{"compound": "BaF12P2", "space_group": "P-4m2", "method": "r2SCAN+rVV10 and r2SCAN", "wavenumber of the most intense infrared band [cm⁻¹]": 802, "band strength A of the most intense IR absorption [km/mol]": 2109, "total IR intensity [km/mol]": 4280, "wavenumber of the highest-lying longitudinal polar phonon [cm⁻¹]": 952}
{"compound": "CoMgNi4O8", "space_group": "P-1", "method": "r2SCAN+U and HSE06", "wavenumber of the most intense infrared band [cm⁻¹]": 525, "band strength A of the most intense IR absorption [km/mol]": 1792, "total IR intensity [km/mol]": 7111, "wavenumber of the highest-lying longitudinal polar phonon [cm⁻¹]": 683}
{"compound": "CdCs2O7P2", "space_group": "Pnma", "method": "DFT (r2SCAN)", "wavenumber of the most intense infrared band [cm⁻¹]": 1089, "band strength A of the most intense IR absorption [km/mol]": 1824, "total IR intensity [km/mol]": 6206, "wavenumber of the highest-lying longitudinal polar phonon [cm⁻¹]": 1204}
{"compound": "half-Heusler PdSbSc", "method": "DFT (r2SCAN)", "wavenumber of the most intense infrared band [cm⁻¹]": 213, "band strength A of the most intense IR absorption [km/mol]": 430, "total IR intensity [km/mol]": 500, "wavenumber of the highest-lying longitudinal polar phonon [cm⁻¹]": 230}
{"compound": "BiO6TaTi", "space_group": "P-31c", "method": "DFT (r2SCAN)", "wavenumber of the most intense infrared band [cm⁻¹]": 229, "band strength A of the most intense IR absorption [km/mol]": 5376, "total IR intensity [km/mol]": 15632, "wavenumber of the highest-lying longitudinal polar phonon [cm⁻¹]": 709}
{"compound": "Tm2MgSe4", "space_group": "Fd-3m", "method": "r2SCAN+rVV10 and r2SCAN", "wavenumber of the most intense infrared band [cm⁻¹]": 133, "band strength A of the most intense IR absorption [km/mol]": 971, "total IR intensity [km/mol]": 1997, "wavenumber of the highest-lying longitudinal polar phonon [cm⁻¹]": 293}
{"compound": "MnFeP4O12", "space_group": "C2/c", "method": "r2SCAN+U and HSE06", "wavenumber of the most intense infrared band [cm⁻¹]": 992, "band strength A of the most intense IR absorption [km/mol]": 2217, "total IR intensity [km/mol]": 13121, "wavenumber of the highest-lying longitudinal polar phonon [cm⁻¹]": 1358}
{"compound": "Ba5Mn4O21Y8", "space_group": "I4/m", "method": "r2SCAN+U and HSE06", "wavenumber of the most intense infrared band [cm⁻¹]": 325, "band strength A of the most intense IR absorption [km/mol]": 7459, "total IR intensity [km/mol]": 29229, "wavenumber of the highest-lying longitudinal polar phonon [cm⁻¹]": 606}
{"compound": "B4FeO7", "space_group": "P2_1/m", "method": "r2SCAN+U and HSE06", "wavenumber of the most intense infrared band [cm⁻¹]": 1139, "band strength A of the most intense IR absorption [km/mol]": 1811, "total IR intensity [km/mol]": 12119, "wavenumber of the highest-lying longitudinal polar phonon [cm⁻¹]": 1355}
{"compound": "F2O3Os", "space_group": "P2_1/c", "method": "r2SCAN+rVV10 and r2SCAN", "wavenumber of the most intense infrared band [cm⁻¹]": 993, "band strength A of the most intense IR absorption [km/mol]": 321, "total IR intensity [km/mol]": 1491, "wavenumber of the highest-lying longitudinal polar phonon [cm⁻¹]": 1035}
{"compound": "Mo3Se6Te2W", "space_group": "P3m1", "method": "r2SCAN+rVV10 and r2SCAN", "wavenumber of the most intense infrared band [cm⁻¹]": 242, "band strength A of the most intense IR absorption [km/mol]": 283, "total IR intensity [km/mol]": 521, "wavenumber of the highest-lying longitudinal polar phonon [cm⁻¹]": 350}
{"compound": "V2O3(OH)2", "space_group": "C2/m", "method": "r2SCAN+U+rVV10 and HSE06", "wavenumber of the most intense infrared band [cm⁻¹]": 2922, "band strength A of the most intense IR absorption [km/mol]": 10419, "total IR intensity [km/mol]": 23385, "wavenumber of the highest-lying longitudinal polar phonon [cm⁻¹]": 3189}